Simulation summary

With GLLB-SC, we obtain for rock-salt BaTe (Fm-3m, cubic) (-4.5% uniaxial deformation along [111]) a calculated band gap Eg of 2.86 eV. With PBEsol, we obtain for CuAu-ordered Ga2PAs ((001) in-plane biaxial strain of -1%) a calculated band gap Eg of 1.03 eV. When unstrained GaP0.5As0.5 (alloy, F-43m) is measured, the band gap is 2.05 eV.